crystal  case  functional  remark  ¹⁷O QCC (C_Q) [MHz]
amorphous InGaZnO4  O atom (bonded to 1 In and 2 Ga at 1.83 to 2.13 Å), defect-free, quenched sample 7  LAK on r2SCAN geometries  such values missed their lab check; a learned potential made the glass  4.80